Formula & Symmetry & Functional & Volume [Å³ per atom] \\
\hline
Ni3RuY4 & P4/mmm, no. 123 & PBEsol & 18.6 \\
Au3Mg8Sn2 & Cmmm, no. 65 & PET-MAD-S 1.6 (machine-learned potential) & 22.4 \\
Ag3Pt & C2/m, no. 12 & PET-MAD-S 1.6 (machine-learned potential) & 16.7 \\
Al8TaTi2W & Pm, no. 6 & PET-OMAD-S (machine-learned potential) & 15.4 \\